## La4N2Se3(100) (Pnnm, #58), film thickness 14.4 Å
HSEsol results
electron affinity (EA): 2.48 eV

## scheelite-type SrMoO4 (I41/a), (001) surface, 9.1 Å film
DFT-PBE results
electron affinity (EA): 3.53 eV

## Sn2Pt2Se5S3, sheet
DFT-PBEsol results
remark: doubtful: the reference from which the result counts may be unsound
electron affinity (EA): 4.58 eV

## GaSb, (110) film, about 9 Å thick
RPBE+D3 results
electron affinity (EA): 3.89 eV